surface reaction Si3H8* → SiH3SiHSiH3* + H* on the Si-terminated IrSi(011) surface (axes b < a < c) by RPBE//rev-vdW-DF2 (remark: it probably has a faster way to split; no saddle was found on the path; the top lies below the separated reactants or products) => peak energy of the proposed reaction pathway with respect to the gaseous reactant 0.38 eV
monoclinic HfO2 in P2_1/c, oxygen interstitial complexed with silicon incorporated on the hafnium sublattice, charge -1, spin 1/2, about C1 symmetry, nucleus: Hf with 8 O at 2.06 to 2.37 Å, 2.16 Å from the atom with the most spin by PBEsol on HSE06 geometries (remark: this charge is never the stable one; the isotropic part lacks core polarization) => isotropic hyperfine coupling constant of ¹⁷⁷Hf -15.4 MHz, ¹⁷⁷Hf dipolar HFC A_dip (A∥ = A_iso + 2A_dip) -0.45 MHz
gas-phase dissociation WCp(CO)2(NO) → WCp(CO)2 + NO by r2SCAN-D4//ωB97X-D3(BJ) (remark: not checked against measurements; a ground state's spin is unsure) => BDE at 0 K 4.50 eV
amorphous InGaZnO4, O atom (bonded to 2 In and 1 Ga; 3.83 Å from the defect) at interstitial H (charge -1; as H on metal; nearest metals Zn at 1.7 Å, Ga at 1.7 Å, Ga at 3.1 Å, In at 3.4 Å and In at 3.4 Å) by LAK on r2SCAN geometries (remark: such values missed their lab check; a learned potential made the glass; usually not the lowest form at this charge; includes a lasting rearrangement of the glass) => electric quadrupole coupling constant C_Q of the O-17 nucleus 4.75 MHz
MgGa2 in P6_3/mmc, r2SCAN structure by r2SCAN+SOC + Boltzmann transport with a constant mean free path (remark: the same calculation in r2SCAN missed its lab check) => ordinary R_H (B ∥ a, B → 0, 295 K) -5.26 ×10⁻¹⁰ m³/C, low-field ordinary R_H (295 K, H ∥ c) -3.49 ×10⁻¹⁰ m³/C, ordinary Hall effect (OHE) coefficient averaged over orientations at 295 K (weak field, negative for electrons) -4.67 ×10⁻¹⁰ m³/C
amorphous Ga-Zn oxide (Ga:Zn = 1:5), O atom (bonded to 1 Ga and 2 Zn; 2.34 Å from the defect) at an O vacancy holding two H (charge +2; as one H on metal and a hydroxyl; the missing O was bonded to 2 Ga and 1 Zn; nearest metals Ga at 1.4 Å, Zn at 1.9 Å, Ga at 2.3 Å, Zn at 3.6 Å and Zn at 3.6 Å) by LAK on r2SCAN geometries (remark: such values missed their lab check; a learned potential made the glass; includes a lasting rearrangement of the glass) => electric quadrupole coupling constant C_Q of the O-17 nucleus -3.81 MHz
Al5W in P6322, interstitial Al, Al-Al dumbbell on Al's site, lowest such form found by PBEsol + dilute-defect thermodynamics with r2SCAN vibrations (remark: not checked against measurements) => log10 c_eq (per lattice site) at 400 °C, stoichiometric composition -30.7, log₁₀ of the thermal-equilibrium defect concentration per lattice site at 400 °C for an 0.2 at.% Al excess -29.4, log₁₀ of the thermal-equilibrium defect concentration per lattice site at 400 °C for an 0.2 at.% W excess -32.0
gas-phase PtCl2(CO)2 + CH3 → PtCl(CO)2 + CH3Cl abstraction transition state, doublet path by ωB97X-D3(BJ) => magnitude of the imaginary vibrational frequency 488 cm^-1, Hirshfeld fragment charge (first reactant) -0.07 e, total spin population on the atoms of the first reactant 0.41
Ga2O3 in the amorphous phase, Ga atom (neighbours O at 1.83, 1.85, 1.85 and 1.90 Å; nearest metal Ga at 2.80 Å), defect-free, quenched sample 1 by LAK ΔSCF on r2SCAN geometries (remark: not checked against measurements; a learned potential made the glass) => ΔBE(Ga 2p) relative to the Ga mean in the defect-free film 0.19 eV
the aqueous equilibrium [Sn(H2O)6]⁴⁺ + F⁻ ⇌ [SnF(H2O)5]³⁺ + H2O by ωB97M-V/C-PCM//B3LYP-D4 with no outer waters (remark: the same calculation in ωB97M-V/SMD missed its lab check) => binding constant expressed as log10 K at 25 °C 42.1
CuO adsorbed on the Cu(111) surface by rev-vdW-DF2 => ZPE change on adsorption 0.04 eV, net Bader charge of the adsorbate -0.68 e, change in work function due to adsorption of one adsorbate per 0.9 nm² -0.15 eV, highest harmonic wavenumber of the adsorbate 368 cm^-1
formation of the TiCl2(O2CH)⁺/Cl⁻ ion pair in electron collisions with free TiCl3(O2CH) molecules by B2GP-PLYP-D3(BJ)//ωB97X-D3(BJ) (remark: not checked against measurements) => 0 K thermochemical threshold energy 8.03 eV
adlayer of IrCp on Al/Ir-terminated IrAl(110), 1.79 nm² cell by rev-vdW-DF2 => work function for an areal density of 2.2 adsorbates per nm² 3.63 eV, average Bader charge per adsorbate at a coverage of 2.2 nm⁻² -0.23 e, work function for an areal density of 2.8 adsorbates per nm² 3.66 eV, average Bader charge per adsorbate at a coverage of 2.8 nm⁻² -0.51 e, work function for an areal density of 3.4 adsorbates per nm² 3.62 eV, average Bader charge per adsorbate at a coverage of 3.4 nm⁻² -0.58 e
β-Si3N4, carbon interstitial, charge 0, spin 1, about Cs symmetry, nucleus: Si with 4 N at 1.72 to 1.74 Å, 3.3 Å from the atom with the most spin, mean of 2 alike by HSE06 (remark: the isotropic part lacks core polarization) => weakest principal silicon-29 hyperfine coupling -2.56 MHz, ²⁹Si hyperfine parameter A_2 (principal values ordered by magnitude) -2.67 MHz, ²⁹Si principal hyperfine coupling constant of largest magnitude -4.02 MHz
elementary step MoF2* → MoF* + F* on C-covered Mo(110) with 10.7 preadsorbed C atoms per nm², 1.12 nm² cell by harmonic transition-state theory on rev-vdW-DF2 (remark: this method missed its lab check on clean surfaces' barriers; the surface itself rearranges; the layer rearranges into a lower form than its reference; the layer has a lower arrangement that the search missed; the layer rearranges into a higher form than its reference, and a lower one may exist; may include a further rebuilding of the surface; the saddle is mainly another motion than the bond's breaking) => log10(k_rev/s⁻¹) at 300 °C, per site at unit coverages 11.3
reaction Rh(acac)2* + O* → Rh(acac)* + CH3C(O)2CHC(CH3)O* on Rh(111), acac: acetylacetonate by r2SCAN+rVV10//rev-vdW-DF2 (remark: this method puts whole depositions too far uphill; the slab's lower magnetic state isn't used) => energy change of the surface reaction, each species adsorbed on its own 1.96 eV